DFT results

Calculations on In7NP6 (R3m) with MACE-MPA-0 (machine-learned potential) yield a volume of 25.1 Å^3/atom. Calculations on La3Mn2N3P2 (I4/mmm) with PBEsol yield a volume of 15.2 Å^3/atom.